r2SCAN molecular dynamics run on chlorine-terminated silicon (111) surface with one Cl on each topmost atom, one impact of a neutral 25 eV Ar atom, impinging normally, impact parameters 1.72 Å (Cl, 2.1 Å above the top) and 1.72 Å (Si, at the top), slab 0 K, depth below the host's uppermost atom, negative if above (remark: one trajectory, not a mean) finished: nearest-neighbor distance dNN of the projectile at 1.2 fs = 3.69 Å, nearest-neighbor distance dNN of the projectile at 7.1 fs = 3.13 Å, nearest-neighbor distance dNN of the projectile at 13 fs = 2.62 Å, nearest-neighbor distance dNN of the projectile at 19.1 fs = 2.21 Å, nearest-neighbor distance dNN of the projectile at 25.7 fs = 2.03 Å, nearest-neighbor distance dNN of the projectile at 32.9 fs = 2.26 Å